Calculated properties

formula, symmetry, functional, result
CeRb2Se4Y, No. 10, r²SCAN+rVV10, calculated least direct gap 0.93 eV
Hg3BeTe4, I-42m, r²SCAN+rVV10, "electrons per atom (filled shells, Hg 5d) 10; band centre from the valence band top (filled shells, Hg 5d) -7.02 eV; electrons per atom (filled shells, Te 5s) 1.8; band centre from the valence band top (filled shells, Te 5s) -11.34 eV; electrons per atom (filled shells, Te 5p) 4.7; band centre from the valence band top (filled shells, Te 5p) -2.56 eV"
BiO8OsSc2, No. 65, r2SCAN meta-GGA, electron density of states mass 1.1 m_e; effective density of conduction states at 300 K 3e+19 per cm³; distance to the next conduction band of its spin 0.00 eV; hole mass 13 m_e; hole density of states mass 11 m_e; effective density of valence states at 300 K 9e+20 per cm³
BaNi2Ge, Pmmn, r2SCAN meta-GGA, nearest neighbours (Ni–Ge) 2.40 Å; nearest neighbours (Ba–Ni) 3.08 Å